First-principles data

the gas-phase protolysis SiHCl3 + HI → SiCl3I + H2 was studied in transition-state theory with Eckart tunneling on CCSD(T)//ωB97X-D3(BJ) (remark: the same calculation in ωB97M-V missed its lab check on rates; its basis overbinds saddles with such heavy atoms, so the barrier is probably too low), where its log10(k_∞/cm³ molecule⁻¹ s⁻¹) at 100 °C equals -40.2, its log10(k_∞/cm³ molecule⁻¹ s⁻¹) at 200 °C equals -34.5, its log10(k_∞/cm³ molecule⁻¹ s⁻¹) at 300 °C equals -30.7 and its log10(k_∞/cm³ molecule⁻¹ s⁻¹) at 400 °C equals -28.0.
An In atom (neighbours O at 2.10, 2.15, 2.15, 2.16, 2.28 and 2.31 Å; nearest metal Zn at 2.99 Å; 3.07 Å from the defect) at interstitial H (charge 0; as H on metal; nearest metals Zn at 1.7 Å, Zn at 1.8 Å, In at 3.0 Å, In at 3.1 Å and Zn at 3.2 Å) in amorphous In-Zn oxide (In:Zn = 1:1) was studied in r2SCAN meta-GGA (remark: a learned potential made the glass; the structure isn't a minimum in HSE06; this form is never the stable one in HSE06), where its integrated s spin density within the atom's PAW sphere equals -0.002 electrons, its spin-up minus spin-down p occupancy of the atom's PAW sphere equals -0.002 electrons and its d-orbital spin population in the atom's PAW sphere equals 0.000 electrons.
The S_{O}–V_{O} pair in baddeleyite-type hafnia (at the global minimum of its migration energy profile) was studied in r2SCAN meta-GGA (remark: a rival form or path lies close; not checked against measurements), where its algebraically smallest eigenvalue of P_ij, the elastic dipole tensor, in the 0 charge state (positive if the crystal expands) equals -4.4 eV, its intermediate principal elastic dipole component, charge 0 (sign convention: positive = expansive) equals 4.2 eV and its P_1 in the 0 charge state (elastic dipole principal values ordered P_1 ≥ P_2 ≥ P_3, positive for dilatation of the crystal) equals 20.5 eV.
t-HfO₂:Gd (P42/nmc) with 6.25% Gd on the cation sublattice and 1.56% charge-compensating V_O on the O sublattice (Hf₃₀Gd₂O₆₃ SQS supercell, one configuration, matched to the polar phase's (001) plane at +2% biaxial strain, own lowest-energy orientation) was studied in DFT-LDA (remark: not checked against measurements; the tetragonal cell is distorted, and is tetragonal only on average), where its pseudocubic lattice parameter, shortest axis equals 5.027 Å, its intermediate pseudocubic lattice constant equals 5.095 Å and its length of the longest pseudocubic cell edge equals 5.303 Å.
adsorbed CH₃C(CH₂)NC on Ni(111) was studied in rev-vdW-DF2, where its q_Bader(ads) equals -0.61 e, its work function shift on adsorption at 1 adsorbate per 0.85 nm² equals -0.67 eV and its highest unscaled harmonic adsorbate frequency ω_max equals 3040 cm⁻¹.
Within HSE06 hybrid DFT, the P_{Si} defect in disilicon dinitride oxide [Cmc2₁, No. 36] (charge 0, spin 1/2, about C1 symmetry, nucleus: O with 1 Si at 1.65 Å and 1 P at 1.69 Å, 1.69 Å from the atom with the most spin) (remark: this charge is never the stable one) is found to have a site-projected net spin of p character (PAW sphere) of 0.118 electrons.
La1 Li2 O7 Ta2 [I4/mmm, No. 139] (cell and coordinates from the r²SCAN meta-GGA) was studied in LAK + Boltzmann transport with a constant mean free path (remark: the same calculation in r2SCAN missed its lab check; the mean Hall coefficient's sign depends on the scattering that is assumed; so anisotropic that a polycrystal's value can lie far from the mean; numerically unsure, as it hardly conducts in one direction), where its ordinary Hall coefficient for B ∥ a and ω_cτ ≪ 1 at 295 K (R_H < 0 for electrons) equals -4.67 ×10⁻¹⁰ m³/C, its low-field ordinary Hall coefficient R_H at 295 K for B ∥ c equals -8.93 ×10⁻¹⁰ m³/C and its orientationally averaged weak-field ordinary Hall coefficient at 295 K equals -6.09 ×10⁻¹⁰ m³/C.
Within RPBE//rev-vdW-DF2, N₂(ads) → 2 N(ads) on mixed-terminated (Al/Rh) RhAl(110) (remark: not checked against measurements) is found to have a surface reaction energy ΔE, each adsorbate in its own cell of 1.35 eV.
Within r²SCAN+rVV10, a Si dangling bond (two O neighbors and one Si neighbor) near the interface between SiO₂ and Si₀.₇₅Ge₀.₂₅(110) pseudomorphically strained to Si (1.4 Å into the amorphous SiO2 from interface 1, total charge 0, reaction: Si• + NH3 → Si-NH2 + H) (remark: one path at one site in one model; the released atom ends up bonded, not free; an end point may not be fully relaxed; not checked against measurements) is found to have an E_IS relative to neutral DB + NH₃(g) of -0.03 eV.
gaseous CuCl(py)⁻ (doublet, anion of: chloro(pyridine)copper) was studied in ωB97X-D3(BJ), where its Hirshfeld charge q(Cu) equals 0.22 e, its Hirshfeld charge q(Cl) equals -0.55 e, its Hirshfeld charge on the pyridine ligand equals -0.67 e, its Hirshfeld ρ_s(Cu) equals 0.03, its Hirshfeld ρ_s(Cl) equals 0.00 and its Hirshfeld spin population on the pyridine ligand equals 0.97.
Within collision-limit rate theory on PW6B95-D3(BJ)//ωB97X-D3(BJ), the exchange reaction Ti(CH₃)Cl₃(g) + Al(CH₃)₃(g) → Ti(CH₃)₂Cl₂(g) + Al(CH₃)₂Cl(g) (remark: not checked against measurements; no saddle was found, and the real rate may be far lower; a second search found a slower path, over a saddle) is found to have a base-10 logarithm of an upper limit to the limiting high-pressure rate constant k_∞ in cm³ molecule⁻¹ s⁻¹ at 100 °C of -9.7, a base-10 logarithm of an upper limit to the limiting high-pressure rate constant k_∞ in cm³ molecule⁻¹ s⁻¹ at 200 °C of -9.6, a base-10 logarithm of an upper limit to the limiting high-pressure rate constant k_∞ in cm³ molecule⁻¹ s⁻¹ at 300 °C of -9.5 and a base-10 logarithm of an upper limit to the limiting high-pressure rate constant k_∞ in cm³ molecule⁻¹ s⁻¹ at 400 °C of -9.5.
Within DD-PBE0 on HSE06 geometries, F on O's site next to interstitial H in HfZrO4 [Pc] (polar orthorhombic phase, Hf and Zr in alternate (001) planes, charge -1, spin 1/2, on the O site with 1 Hf and 2 Zr at a mean 2.11 Å, about C1 symmetry, nucleus: Zr with 1 H at 2.04 Å, 6 O at 2.06 to 2.55 Å and 1 F at 2.50 Å, 3.51 Å from the atom with the most spin) (remark: not checked against measurements; this charge is never the stable one) is found to have an e²qQ/h (⁹¹Zr) of 32.0 MHz.